GaInO6Sc2 (P-3m1), +1% equibiaxial strain in (0001)
functional: PBEsol
static dielectric constant κ: 29.6